DFT results

LaAl<sub>3</sub>S<sub>6</sub> in R3 was studied in DFT (r2SCAN) (remark: doubtful: the cell and its end members may not have kept one structure), where its mixing energy relative to La<sub>2</sub>S<sub>3</sub> and Al<sub>2</sub>S<sub>3</sub> in the R-3c structure equals 90.00 meV per atom.
LaAlS<sub>3</sub> in R-3c was studied in B3LYP (remark: doubtful: the cell and its end members may not have kept one structure), where its mixing energy relative to La<sub>2</sub>S<sub>3</sub> and Al<sub>2</sub>S<sub>3</sub> in the R-3c structure equals 85.34 meV per atom.